{"compound": "PuI4O12", "space_group": "P42/n, tetragonal", "method": "r2SCAN+rVV10", "mean atoms-in-molecules (AIM) basin volume for Pu [Å3]": 15.2, "mean atoms-in-molecules (AIM) basin volume for I [Å3]": 16.5, "mean atoms-in-molecules (AIM) basin volume for O [Å3]": 14.2}
{"compound": "VTlSbI6", "space_group": "P312, trigonal", "method": "r2SCAN+U+rVV10", "mean atoms-in-molecules (AIM) basin volume for Tl [Å3]": 33.0, "mean atoms-in-molecules (AIM) basin volume for V [Å3]": 13.6, "mean atoms-in-molecules (AIM) basin volume for Sb [Å3]": 23.2, "mean atoms-in-molecules (AIM) basin volume for I [Å3]": 48.4}